Computed values

At the PBEsol on r2SCAN geometries level, the model's 37 N atoms bonded to six Ta in the electrode in a stack of amorphous HfO₂ layer between (001)-oriented TaN electrodes with an additional 4.8 oxygen atoms per square nanometre (remark: atoms' shifts narrowly missed their lab check; one small model of the interface; the stack has a lower, rebuilt form) shows a mean initial-state N 1s binding energy shift relative to the electrode-interior average of 0.03 eV, a minimum N 1s initial-state CLS with respect to the average line position in the electrode interior of -0.23 eV and a N 1s ΔBE (initial state, max) vs. the electrode-interior average of 0.26 eV.